DFT results

HISS predicts that a substitutional P impurity at the O site in monoclinic HfO2 (P2_1/c, No. 14) (at the O site with 3 Hf neighbors (average distance 2.08 Å), spin moment 1 μB in the +6 charge state and 0 μB in the +5 charge state, with the +5 charge state in a metastable structure) (remark: it has rearranged away from the named sites; one charge is never the lowest (negative U); an unsure charge correction; such values missed their lab check) has a ΔE_rel at q = +6, initial geometry q = +5 of 2.39 eV and a ΔE_rel at q = +5, initial geometry q = +6 of 2.42 eV.